Simulation summary

Within HISS, the (100) facet of sodium magnesium tin selenide (Na₂MgSnSe₄) (space group I4̄) (slab thickness = 10.3 Å) is found to have a calculated energy band gap of 3.03 eV.